At the r²SCAN+rVV10 with HSE06 band edges level, the cubic tantalum nitride (100)/orthorhombic Cu2HgSiS4(010) interface (remark: this method failed a lab check: a barrier's change between two metals on one substrate) shows an electron Schottky barrier of 0.76 eV and a hole Schottky barrier of 0.88 eV. According to r²SCAN with HSE06 band edges, a LaPt2 contact on c-BN(001) (remark: this method failed its lab check) has an electron Schottky barrier of 3.89 eV and a hole Schottky barrier of 1.89 eV.